First-principles data

Within PET-OMAD-S (machine-learned potential), SnCd2S2Te [P3m1, no. 156] is found to have a ΔHf of -0.4 eV per atom.

Within hybrid DFT (HSE06), Mo2NbHfN4 [P2/m, no. 10] (remark: doubtful: it includes the strain energy of another functional's geometry) is found to have a ΔHf of -0.8 eV per atom.

Within PET-MAD-S 1.6 (machine-learned potential), GaHg2AgSe2S2 [Cm, no. 8] is found to have a ΔHf of -0.4 eV per atom.

Within WC, hexagonal SnNi3 (remark: doubtful: it includes the strain energy of another functional's geometry) is found to have a ΔHf of -0.2 eV per atom. Experiment gives it a formation enthalpy of -24.6 kcal/mol, or -0.267 eV/atom (MgCd3 type, 298 K).

Within DFT (r2SCAN), CaZn3O4 [P-43m] is found to have a ΔHf of -1.9 eV per atom.

Within r²SCAN+SOC, LaCa2S3 [P-3m1, no. 164] is found to have a ΔHf of -2.4 eV per atom.

IrAgS2 [R-3m, no. 166] was studied in MACE-MPA-0 (machine-learned potential), where its ΔHf equals -0.3 eV per atom.

Sn2HfS3Se3 [P3m1, no. 156] was studied in optB88-vdW, where its ΔHf equals -0.8 eV per atom.

Y4Si3GeO14 [Pm, no. 6] was studied in DFT (LDA) (remark: doubtful: it includes the strain energy of another functional's geometry), where its ΔHf equals -3.4 eV per atom.

dibarium stannate [P2_1/m, no. 11] was studied in DFT (r2SCAN), where its ΔHf equals -2.4 eV per atom.

AlIn3N3P [P3m1, no. 156] was studied in SCAN+rVV10, where its ΔHf equals -0.3 eV per atom.

SbGa3N3As [P3m1, no. 156] was studied in rSCAN (remark: doubtful: it includes the strain energy of another functional's geometry), where its ΔHf equals 0.0 eV per atom.

Within r²SCAN+rVV10, Al3NiTa2 [R-3m, no. 166] is found to have a ΔHf of -0.5 eV per atom.

Within PET-OMAD-S (machine-learned potential), AlCu2 [P2_1/m, no. 11] is found to have a ΔHf of -0.2 eV per atom. Experiment gives AlCu2 (γ) a formation enthalpy of -68.9 kJ/mol, or -0.238 eV/atom.

LuNa3I6 [R3, no. 146] was studied in hybrid DFT (HSE06), where its ΔHf equals -1.5 eV per atom.

rock-salt aluminum monophosphide was studied in DFT-PBEsol, where its ΔHf equals -0.4 eV per atom. Experiment gives AlP (F-43m) a formation enthalpy of -0.852 eV/atom (298 K).

Within r²SCAN+rVV10, TlLuSSe [P-6m2, no. 187] is found to have a ΔHf of -1.6 eV per atom.

Within PET-MAD-S 1.6 (machine-learned potential), Zn3Hg3Cd2S8 [P3m1, no. 156] is found to have a ΔHf of -0.6 eV per atom.

Within r²SCAN+D3(BJ)-ATM, Cs2Na3LiF6 [C2] is found to have a ΔHf of -3.0 eV per atom.

Within vdW-DF2, Ge3In2S6 [R3m, no. 160] (remark: doubtful: it includes the strain energy of another functional's geometry) is found to have a ΔHf of -0.4 eV per atom.

Within DFT (r2SCAN), ZnCd6Se7 [R3m, no. 160] is found to have a ΔHf of -0.8 eV per atom.

Within r²SCAN+rVV10, NbVN [P31m] is found to have a ΔHf of -1.1 eV per atom.

ScTi5W2Zn4 [I4/mmm] was studied in DFT (LDA) (remark: doubtful: it includes the strain energy of another functional's geometry), where its ΔHf equals -0.2 eV per atom.

GaTi4Ge [P-6m2, no. 187] was studied in PET-MAD-S 1.6 (machine-learned potential), where its ΔHf equals -0.6 eV per atom.